First-principles data

W8Os2C7 (R-3m) (wavelength: 633, thickness: 10) was studied in r2SCAN meta-GGA, where its CIELAB chroma equals 4, its solar absorptance of a flat surface equals 51 %, its luminous transmittance in daylight (10 nm film) equals 21 %, its bandwidth of hyperbolic dispersion equals 0.12 eV and its variation of reflectance R with polarisation at 633 nm equals 0 points.
Within r2SCAN meta-GGA, MgOsSi (P4/nmm) (wavelength: 633, thickness: 10) is found to have a CIELAB chroma of 12, a solar absorptance of a flat surface of 48 %, a T$_{vis}$ (10 nm film) of 33 % and a bandwidth of hyperbolic dispersion of 0.23 eV.
OsPtW (Pnma) (wavelength: 633, thickness: 10) was studied in r2SCAN meta-GGA, where its CIELAB chroma equals 2, its solar absorptance of a flat surface equals 40 %, its luminous transmittance in daylight (10 nm film) equals 10 %, its bandwidth of hyperbolic dispersion equals 0.00 eV and its variation of reflectance R with polarisation at 633 nm equals 1 points.
PdSn2 (Fm-3m) (wavelength: 633, thickness: 10) was studied in r2SCAN meta-GGA, where its CIELAB chroma equals 5, its solar absorptance of a flat surface equals 33 %, its T$_{vis}$ (10 nm film) equals 16 % and its bandwidth of hyperbolic dispersion equals 0.00 eV.